r2SCAN run on Pt2 Sb1 Sn1 [P6̄m2] finished: cell volume per atom = 20.5 Å3/atom
r2SCAN run on Sc2RhPdAl4 [Amm2] finished: cell volume per atom = 17.1 Å3/atom
r2SCAN run on C1 Ca1 In1 La2 [P4/mmm] finished: cell volume per atom = 27.7 Å3/atom
r2SCAN run on Pa1 S6 Sc3 [P2₁/m] finished: cell volume per atom = 20.4 Å3/atom
r2SCAN run on C1 S3 Se4 Y8 [R3̄m] finished: cell volume per atom = 22.0 Å3/atom
r2SCAN+rVV10 run on C14H10ClN3O4 [P-1] finished: cell volume per atom = 9.8 Å3/atom
r2SCAN+rVV10 run on TlCuMnTe2Se [P21/m] finished: cell volume per atom = 24.9 Å3/atom
r2SCAN run on Ir3 Ni1 Sb8 [P2/m] finished: cell volume per atom = 22.4 Å3/atom